At the DFT (PBEsol) level, W at the Σ7 (0001) twist grain boundary in hcp Ru (0.75 solute atoms per nm²) (remark: the same calculation in r2SCAN missed its lab check) shows a segregation energy at the most stable site, relative to the most stable site in bulk Ru (negative = bound) of -0.17 eV.